non-crystalline Ga2O3, O atom (bonded to 3 Ga at 1.85 to 2.01 Å) (the higher in coupling of 2 such), quenched sample no. 4, free of defects by HSE06 on r2SCAN geometries (remark: such values missed their lab check; a learned potential made the glass) => quadrupole coupling C_Q of ¹⁷O 4.48 MHz
a-In-Zn-O (cation ratio In:Zn = 1:1), O atom (of a hydroxyl; neighbours In at 2.24 Å (which has 5 O), In at 2.31 Å (5 O), In at 2.52 Å (6 O); H at 0.971 Å; 0.97 Å from the defect) at interstitial H (charge -1; as a hydroxyl; nearest metals In at 2.7 Å, In at 2.7 Å, In at 2.9 Å, In at 3.1 Å and Zn at 3.1 Å) by HSE06 on r2SCAN geometries (remark: such values missed their lab check; a learned potential made the glass; it may ionize in a larger cell; metals trap two of the electrons, and in HSE06 such forms are almost never as stable as charge +1; includes a lasting rearrangement of the glass) => quadrupole coupling C_Q of ¹⁷O -5.79 MHz, field-gradient asymmetry η 0.67
a-In-Ga-O (cation ratio In:Ga = 1:1), O atom (bonded to 3 Ga; 3.94 Å from the defect) at interstitial H (charge -1; as H on metal; nearest metals In at 1.8 Å, Ga at 2.1 Å, In at 2.3 Å, Ga at 3.3 Å and In at 3.4 Å) by LAK on r2SCAN geometries (remark: such values missed their lab check; a learned potential made the glass; usually not the lowest form at this charge) => quadrupole coupling C_Q of ¹⁷O 5.41 MHz
a-In-Zn-O (cation ratio In:Zn = 1:3), O atom (bonded to 4 Zn; 3.56 Å from the defect) at interstitial H (charge +1; as a hydroxyl; nearest metals Zn at 2.3 Å, Zn at 2.4 Å, Zn at 2.5 Å, Zn at 2.6 Å and Zn at 2.7 Å) by HSE06 on r2SCAN geometries (remark: such values missed their lab check; a learned potential made the glass) => quadrupole coupling C_Q of ¹⁷O -2.27 MHz
a-InGaZnO (In:Ga:Zn = 2:3:1), O atom (bonded to 3 Ga; 3.65 Å from the defect) at interstitial H (charge +1; as a hydroxyl; nearest metals Ga at 2.6 Å, Zn at 2.6 Å, Ga at 2.6 Å, Ga at 2.9 Å and Ga at 3.3 Å) by DFT (r2SCAN) (remark: such values missed their lab check; a learned potential made the glass) => quadrupole coupling C_Q of ¹⁷O 5.90 MHz, field-gradient asymmetry η 0.19
amorphous In-Ga-Zn oxide (In:Ga:Zn = 3:1:1), O atom (bonded to 1 Ga and 2 Zn at 1.79 to 1.94 Å) (the lower in coupling of 2 such), defect-free, quenched sample 4 by HSE06 on r2SCAN geometries (remark: such values missed their lab check; a learned potential made the glass) => quadrupole coupling C_Q of ¹⁷O 4.66 MHz
a-InGaZnO4 model prepared by cooling at 3 K/ps, O atom (bonded to 2 In and 1 Zn; 3.16 Å from the defect) at interstitial H (charge +1; as a hydroxyl; nearest metals Ga at 2.5 Å, Ga at 2.6 Å, In at 2.6 Å, In at 2.7 Å and In at 2.7 Å) by LAK on r2SCAN geometries (remark: such values missed their lab check; a learned potential made the glass) => quadrupole coupling C_Q of ¹⁷O 4.09 MHz
a-InGaZnO (In:Ga:Zn = 3:1:2), O atom (bonded to 2 In and 1 Ga at 1.87 to 2.12 Å), quenched sample no. 6, free of defects by LAK on r2SCAN geometries (remark: such values missed their lab check; a learned potential made the glass) => quadrupole coupling C_Q of ¹⁷O 4.29 MHz
non-crystalline In2O3, O atom (bonded to 3 In at 2.02 to 2.20 Å), quenched sample no. 4, free of defects by r2SCAN with semicore states (remark: such values missed their lab check; a learned potential made the glass) => quadrupole coupling C_Q of ¹⁷O 5.56 MHz
a-Ga-Zn-O (cation ratio Ga:Zn = 1:2), O atom (bonded to 4 Zn at 1.95 to 2.09 Å), quenched sample no. 2, free of defects by DFT (r2SCAN) (remark: such values missed their lab check; a learned potential made the glass) => quadrupole coupling C_Q of ¹⁷O -1.84 MHz, field-gradient asymmetry η 0.49
a-InGaZnO (In:Ga:Zn = 1:3:2), O atom (bonded to 2 Ga and 1 Zn; 2.64 Å from the defect) at an O vacancy holding one H (charge -1; as H on metal; the missing O was bonded to 3 Ga; nearest metals Ga at 1.4 Å, In at 2.1 Å, Zn at 2.4 Å, Ga at 3.3 Å and Ga at 3.4 Å) by HSE06 on r2SCAN geometries (remark: such values missed their lab check; a learned potential made the glass; metals trap two of the electrons, and in HSE06 such forms are almost never as stable as charge +1) => quadrupole coupling C_Q of ¹⁷O 4.98 MHz
a-InGaZnO (In:Ga:Zn = 1:1:2), O atom (bonded to 1 In, 1 Ga and 1 Zn at 1.81 to 2.05 Å), quenched sample no. 6, free of defects by LAK on r2SCAN geometries (remark: such values missed their lab check; a learned potential made the glass) => quadrupole coupling C_Q of ¹⁷O 4.36 MHz
a-In-Ga-O (cation ratio In:Ga = 3:1), O atom (bonded to 3 In; 3.64 Å from the defect) at an O vacancy (charge +2; the missing O was bonded to 3 In and 1 Ga; nearest metals In at 2.2 Å, Ga at 2.3 Å, In at 2.3 Å, In at 2.8 Å and Ga at 3.1 Å) by HSE06 on r2SCAN geometries (remark: such values missed their lab check; a learned potential made the glass) => quadrupole coupling C_Q of ¹⁷O 3.30 MHz
a-In-Zn-O (cation ratio In:Zn = 1:2), O atom (bonded to 2 In and 2 Zn at 1.99 to 2.23 Å) (the higher in coupling of 2 such), quenched sample no. 1, free of defects by LAK on r2SCAN geometries (remark: such values missed their lab check; a learned potential made the glass) => quadrupole coupling C_Q of ¹⁷O 2.45 MHz
a-InGaZnO (In:Ga:Zn = 10:1:1), O atom (bonded to 3 In and 1 Zn; 3.10 Å from the defect) at an O vacancy holding one H (charge -1; as H on metal; the missing O was bonded to 3 In; nearest metals Ga at 1.6 Å, In at 2.1 Å, In at 2.1 Å, In at 2.2 Å and In at 3.9 Å) by HSE06 on r2SCAN geometries (remark: such values missed their lab check; a learned potential made the glass; it may ionize in a larger cell; metals trap two of the electrons, and in HSE06 such forms are almost never as stable as charge +1) => quadrupole coupling C_Q of ¹⁷O 2.52 MHz
a-InGaZnO (In:Ga:Zn = 4:2:3), O atom (bonded to 2 In and 1 Ga; 2.39 Å from the defect) at interstitial H (charge -1; as H on metal; nearest metals Ga at 1.8 Å, In at 1.8 Å, Zn at 2.5 Å, In at 2.8 Å and Ga at 2.8 Å) by HSE06 on r2SCAN geometries (remark: such values missed their lab check; a learned potential made the glass; usually not the lowest form at this charge; the sign means little, as η is near 1) => quadrupole coupling C_Q of ¹⁷O 5.42 MHz
a-In-Ga-O (cation ratio In:Ga = 2:1), O atom (bonded to 3 In and 1 Ga at 1.94 to 2.24 Å), quenched sample no. 2, free of defects by LAK on r2SCAN geometries (remark: such values missed their lab check; a learned potential made the glass) => quadrupole coupling C_Q of ¹⁷O 2.32 MHz
a-InGaZnO (In:Ga:Zn = 1:3:6), O atom (bonded to 1 In, 1 Ga and 1 Zn; 3.67 Å from the defect) at an O vacancy (charge 0; the missing O was bonded to 1 In, 1 Ga and 1 Zn; nearest metals Ga at 1.7 Å, In at 1.8 Å, Zn at 2.5 Å, Zn at 3.3 Å and Zn at 3.5 Å) by HSE06 on r2SCAN geometries (remark: such values missed their lab check; a learned potential made the glass) => quadrupole coupling C_Q of ¹⁷O 5.25 MHz
amorphous In-Ga oxide (In:Ga = 1:5), O atom (bonded to 1 In and 2 Ga; 2.93 Å from the defect) at interstitial H (charge -1; as a hydroxyl; nearest metals Ga at 2.5 Å, In at 2.5 Å, Ga at 2.5 Å, Ga at 2.8 Å and In at 2.9 Å) by HSE06 on r2SCAN geometries (remark: such values missed their lab check; a learned potential made the glass; metals trap two of the electrons, and in HSE06 such forms are almost never as stable as charge +1) => quadrupole coupling C_Q of ¹⁷O 5.78 MHz
a-InGaZnO (In:Ga:Zn = 2:1:2), O atom (bonded to 2 In and 2 Zn; 3.44 Å from the defect) at interstitial H (charge -1; as a hydroxyl; nearest metals In at 2.6 Å, Zn at 2.7 Å, In at 2.7 Å, In at 2.7 Å and In at 2.8 Å) by HSE06 on r2SCAN geometries (remark: such values missed their lab check; a learned potential made the glass; it may ionize in a larger cell; metals trap two of the electrons, and in HSE06 such forms are almost never as stable as charge +1; includes a lasting rearrangement of the glass) => quadrupole coupling C_Q of ¹⁷O -1.65 MHz
a-InGaZnO (In:Ga:Zn = 1:2:1), O atom (bonded to 1 In and 2 Ga; 3.03 Å from the defect) at an O vacancy (charge 0; the missing O was bonded to 1 In, 2 Ga and 1 Zn; nearest metals Ga at 1.6 Å, In at 1.6 Å, Zn at 1.9 Å, Ga at 3.2 Å and Ga at 3.2 Å) by HSE06 on r2SCAN geometries (remark: such values missed their lab check; a learned potential made the glass; includes a lasting rearrangement of the glass) => quadrupole coupling C_Q of ¹⁷O 5.56 MHz
a-InGaZnO (In:Ga:Zn = 5:1:3), O atom (bonded to 3 In and 1 Zn; 3.60 Å from the defect) at interstitial H (charge -1; as a hydroxyl; nearest metals Zn at 2.6 Å, In at 2.6 Å, Zn at 3.0 Å, In at 3.0 Å and In at 3.2 Å) by HSE06 on r2SCAN geometries (remark: such values missed their lab check; a learned potential made the glass; it may ionize in a larger cell; metals trap two of the electrons, and in HSE06 such forms are almost never as stable as charge +1; includes a lasting rearrangement of the glass) => quadrupole coupling C_Q of ¹⁷O 2.52 MHz
amorphous In-Ga-Zn oxide (In:Ga:Zn = 2:1:1), O atom (bonded to 2 In and 1 Ga; 2.14 Å from the defect) at interstitial H (charge -1; as a hydroxyl; nearest metals In at 2.4 Å, In at 2.6 Å, Zn at 2.6 Å, In at 2.6 Å and In at 3.3 Å) by DFT (r2SCAN) (remark: such values missed their lab check; a learned potential made the glass; it may ionize in a larger cell; metals trap two of the electrons, and in HSE06 such forms are almost never as stable as charge +1) => quadrupole coupling C_Q of ¹⁷O 4.59 MHz, field-gradient asymmetry η 0.16
a-Ga-Zn-O (cation ratio Ga:Zn = 1:5), O atom (bonded to 4 Zn at 1.95 to 2.02 Å) (the higher in coupling of 2 such), quenched sample no. 1, free of defects by LAK on r2SCAN geometries (remark: such values missed their lab check; a learned potential made the glass) => quadrupole coupling C_Q of ¹⁷O 1.81 MHz